Simulation summary

| Formula | System | Functional | Result |
|---|---|---|---|
| first transition state in the aqueous cleavage of the Si-Si bond of SiH3-SiH3 (a cluster model of silicon) by F⁻ | 1 further explicit water, etchant at 1 mol/L, associative path; at this point: Si-F forms | B3LYP-D4/C-PCM | Si-Si bond distance (bond to the leaving group) 2.342 Å; unsigned wavenumber of the imaginary mode 65 1/cm; forming Si–F bond distance 2.153 Å; angle of the bond being formed to the leaving-group bond 78 ° |
| second transition state in the aqueous cleavage of the Si-Si bond of SiH(OH)2-SiH3 (a cluster model of silicon) by water (helped by NH3) | 3 further explicit waters, etchant at 1 mol/L, associative path; at this point: H transfer | B3LYP-D4/C-PCM | Si-Si bond distance (bond to the leaving group) 2.355 Å; unsigned wavenumber of the imaginary mode 808 1/cm |
| intermediate in the aqueous oxidation of the Si-Si bond of SiF3-SiH2CH3 (a cluster model of carbon-doped silicon) by peracetic acid | 3 further explicit waters, etchant at 1 mol/L, multistep oxidation; at this point: adduct | B3LYP-D4/C-PCM | Si-Si bond distance (bond to the leaving group) 2.359 Å; length of the new Si-O bond 1.817 Å; angle θ between the newly formed bond and the bond to the leaving group (LG) 87 ° |
| transition state in the aqueous cleavage of the Si-Si bond of SiH(SiH3)2-SiH3 (a cluster model of silicon) by HF | no further explicit waters, etchant at 1 mol/L, direct path with no adduct; at this point: Si-F forms, Si-Si breaks and H transfer | B3LYP-D4/C-PCM | Si-Si bond distance (bond to the leaving group) 2.632 Å; unsigned wavenumber of the imaginary mode 924 1/cm; forming Si–F bond distance 2.499 Å; angle of the bond being formed to the leaving-group bond 73 ° |
| third transition state in the aqueous cleavage of the Si-Si bond of Si(OH)3-Si(SiH3)(GeH3)2 (a cluster model of SiGe) by F⁻ | 3 further explicit waters, etchant at 1 mol/L, associative path; at this point: H transfer | B3LYP-D4/C-PCM | Si-Si bond distance (bond to the leaving group) 4.000 Å; unsigned wavenumber of the imaginary mode 1475 1/cm |
| the second transition state in the aqueous cleavage of the Si-Si bond of Si(OH)-Si at a corner of a ten-atom cage cut from silicon and capped with H, as on a (111) face (a cluster model of silicon) by water (helped by NH3) | 3 further explicit waters, etchant at 1 mol/L, direct path with no adduct; at this point: H transfer | B3LYP-D4/C-PCM | Si-Si bond distance (bond to the leaving group) 4.154 Å; unsigned wavenumber of the imaginary mode 945 1/cm |
| third transition state in the aqueous cleavage of the Si-Si bond of SiH2F-SiH3 (a cluster model of silicon) by HF2⁻ with NH4⁺ | 3 further explicit waters, etchant at 1 mol/L, its parts already together, associative path; at this point: Si-O forms and 3 H transfers | B3LYP-D4/C-PCM | Si-Si bond distance (bond to the leaving group) 4.079 Å; unsigned wavenumber of the imaginary mode 489 1/cm; forming Si–O bond distance 2.505 Å; angle of the bond being formed to the leaving-group bond 102 ° |